DFT results

HfZrN2 (space group #123) by r2SCAN meta-GGA -> density ρ 10.46 g/cm3, energy above the lowest-energy combination of other phases 64 meV/atom, atomization energy per atom 7.31 eV per atom, electronic density of states at the Fermi level N(E_F) 0.31 per eV per atom
Cu6TiVSe8 (space group #216) by r2SCAN meta-GGA -> theoretical band gap 0.00 eV
AgCuZnSiTe4 (space group #82) by HSE06 hybrid DFT -> theoretical band gap 1.60 eV
Pm15SbSe8O48 (space group #1) by r2SCAN meta-GGA (remark: 4f levels left out) -> theoretical band gap 2.92 eV